We ran HSE on C on the O site paired with W on the Hf site (C(O)–W(Hf)) in monoclinic HfO2 (remark: the host may rearrange around C_O–W_Hf(+4); C_O–W_Hf can rearrange into a lower defect) and found that its Eb for C(O)^{3+} + W(Hf)^{1+} -> (C(O)–W(Hf))^{4+} (energy released on pairing) is 0.47 eV.